Computed values

zinc-blende gallium phosphide (space group F4̄3m), K interstitial defect (Kᵢ), each chemical potential set to the energy per atom of the pure element by r2SCAN with HSE06 band edges (remark: a lower state may be missing; not checked against measurements) → formation energy with the Fermi level at midgap 3.66 eV, most stable charge state with the Fermi level at midgap 1 e
tetragonal BaTiO3 (space group P4mm), Ca on Ti's site, with the pure elements as reservoirs by rev-vdW-DF2 with HSE06 band edges (remark: the perfect host is probably unstable at 0 K; not checked against measurements) → formation energy with the Fermi level at midgap 3.33 eV, most stable charge state with the Fermi level at midgap -2 e
triclinic Ge₄SeS₃ (space group P1̄), Rh dopant on a Ge site (Rh_{Ge}), ordered alloy, site 2i, nearest neighbors S ×2 and Se ×1, mean distance 2.48 Å, μ set to pure-element values by r2SCAN+rVV10 with HSE06 band edges (remark: a lower state may be missing; not checked against measurements) → formation energy with the Fermi level at midgap 0.36 eV, most stable charge state with the Fermi level at midgap -1 e
BiSbTe3 (space group P2/m), Ag on Bi's site, an ordered alloy, with the pure elements as reservoirs by HSE06 (remark: an unsure finite-size correction; not checked against measurements) → formation energy with the Fermi level at midgap 0.25 eV, most stable charge state with the Fermi level at midgap -2 e, defect formation energy at the valence band maximum (q = -2) 0.89 eV
tetragonal Al₂SbAs (space group P4̄m2), Hf dopant on an Al site (Hf_{Al}), chemically ordered alloy, elemental reservoirs (Δμi = 0 for all species) by r2SCAN+rVV10 with HSE06 band edges (remark: not checked against measurements) → formation energy with the Fermi level at midgap 0.85 eV, most stable charge state with the Fermi level at midgap 1 e
cubic zinc sulfide, P dopant on a Zn site (P_{Zn}), each chemical potential set to the energy per atom of the pure element by rev-vdW-DF2 with HSE06 band edges (remark: not checked against measurements) → formation energy with the Fermi level at midgap 3.63 eV, most stable charge state with the Fermi level at midgap 1 e
orthorhombic antimony selenide (space group Pnma), Cr interstitial defect (Crᵢ), each chemical potential set to the energy per atom of the pure element by HSE06 (remark: a lower state may be missing; a hybrid suits this metal reservoir poorly; not checked against measurements) → formation energy with the Fermi level at midgap -0.47 eV, most stable charge state with the Fermi level at midgap 2 e, defect formation energy at the valence band maximum (q = +3) -2.55 eV, defect formation energy at the valence band maximum (q = +2) -1.91 eV, defect formation energy at the valence band maximum (q = 0) 0.43 eV, defect formation energy at the valence band maximum (q = -1) 1.68 eV
GaAl7N8 (space group Cm), Pt on Ga's site, an ordered alloy, with the pure elements as reservoirs by rev-vdW-DF2 with HSE06 band edges (remark: not checked against measurements) → formation energy with the Fermi level at midgap 5.82 eV, most stable charge state with the Fermi level at midgap 0.00 e
2H-molybdenum ditelluride, O interstitial defect (Oᵢ), each chemical potential set to the energy per atom of the pure element by r2SCAN+rVV10 with HSE06 band edges (remark: a lower state may be missing; not checked against measurements) → formation energy with the Fermi level at midgap -0.71 eV, most stable charge state with the Fermi level at midgap 0.00 e
rutile germanium dioxide, Fe dopant on a Ge site (Fe_{Ge}), each chemical potential set to the energy per atom of the pure element by rev-vdW-DF2 with HSE06 band edges (remark: not checked against measurements) → formation energy with the Fermi level at midgap 1.16 eV, most stable charge state with the Fermi level at midgap 0.00 e
luzonite Ga₃AlAs₄, Ni dopant on an Al site (Ni_{Al}), chemically ordered alloy, elemental reservoirs (Δμi = 0 for all species) by HSE06 (remark: a hybrid suits this metal reservoir poorly; not checked against measurements) → formation energy with the Fermi level at midgap 1.37 eV, most stable charge state with the Fermi level at midgap -1 e, defect formation energy at the valence band maximum (q = 0) 1.97 eV, defect formation energy at the valence band maximum (q = -1) 2.21 eV, defect formation energy at the valence band maximum (q = -2) 3.63 eV
cubic scandium oxide (space group Ia3̄), Ca dopant on a Sc site (Ca_{Sc}), at the 8a Wyckoff position, CN = 6 (O), d_avg = 2.12 Å, Δμi = 0 for all exchanged species, referenced to the pure elements by rev-vdW-DF2 with HSE06 band edges (remark: not checked against measurements) → formation energy with the Fermi level at midgap 2.17 eV, most stable charge state with the Fermi level at midgap -1 e
rhombohedral Bi2Te3 (space group R-3m), Be on Bi's site, with the pure elements as reservoirs by HSE06 (remark: not checked against measurements) → formation energy with the Fermi level at midgap 0.50 eV, most stable charge state with the Fermi level at midgap -1 e, defect formation energy at the valence band maximum (q = -1) 0.93 eV
Aurivillius-phase SrBi2Ta2O9 (space group Cmc21), Cr on Bi's site, with the pure elements as reservoirs by rev-vdW-DF2 with HSE06 band edges (remark: not checked against measurements) → formation energy with the Fermi level at midgap -1.11 eV, most stable charge state with the Fermi level at midgap 3 e
rhombohedral bismuth selenide (space group R3̄m), Ni dopant on a Bi site (Ni_{Bi}), each chemical potential set to the energy per atom of the pure element by r2SCAN+rVV10 with HSE06 band edges (remark: not checked against measurements) → formation energy with the Fermi level at midgap 1.15 eV, most stable charge state with the Fermi level at midgap -1 e
cubic Mg₃CdTe₄ (space group P4̄3m), As dopant on a Cd site (As_{Cd}), chemically ordered alloy, elemental reservoirs (Δμi = 0 for all species) by r2SCAN+rVV10 with HSE06 band edges (remark: not checked against measurements) → formation energy with the Fermi level at midgap 2.44 eV, most stable charge state with the Fermi level at midgap 1 e
B-tantalum pentoxide (space group C2/c), Co dopant on a Ta site (Co_{Ta}), each chemical potential set to the energy per atom of the pure element by rev-vdW-DF2 with HSE06 band edges (remark: not checked against measurements) → formation energy with the Fermi level at midgap 8.46 eV, most stable charge state with the Fermi level at midgap -2 e